DFT-PBEsol predicts that V₈Au in I4/mmm has a D(E) averaged from about 0.2 eV below to about 0.2 eV above EF of 0.988 states/eV per atom, a modulus of rigidity (Hill average) of 70.09 GPa, a polycrystalline Young's modulus (Hill) of 188.5 GPa, a C11 of 298.6 GPa, a C12 of 158.9 GPa and a C13 of 151.6 GPa. DFT (LDA) gives TaCuSi₂ in P4/nmm (at the lattice parameters of HfCuSi₂) a D(E) averaged from about 0.2 eV below to about 0.2 eV above EF of 0.256 states/eV per atom.